First-principles data

1. AgZnSn (#216): PET-OMAD-S (machine-learned potential) energy of formation 0.03 eV/atom
2. TlIn₄I₄Br (#71): HSE06 hybrid DFT calculated band gap 1.94 eV
3. La₂Rh₄NiPdB₂ (#139), +1.5% uniaxial strain along [001]: MACE-MPA-0 (machine-learned potential) lowest optical phonon at the zone centre (negative if imaginary) 15.89 cm⁻¹
4. LaIrGe (#187): vdW-DF-cx density of states within about 0.2 eV of the Fermi level 0.983 states/eV per atom, mean Fermi velocity 3.311 10⁵ m/s
5. AuInO2 (R-3m): r2SCAN meta-GGA density 9.676 g/cm³, mean distance to the nearest neighbour 2.083 Å, lattice constant a 3.319 Å, lattice constant c 18.55 Å, mean distance from the In site to its 6 nearest neighbours 2.181 Å
6. Mo₃TiC₄ (#65): MACE-MPA-0 (machine-learned potential) lowest optical phonon at the zone centre (negative if imaginary) -103.9 cm⁻¹
7. InSbS₃ (#36), -1.2% uniaxial strain along [010]: r2SCAN+D3(BJ) (remark: without LO-TO splitting) top optical phonon 319 cm-1
8. Na4AgI5 (Immm): HSE06 hybrid DFT volume 33.0 Å³/atom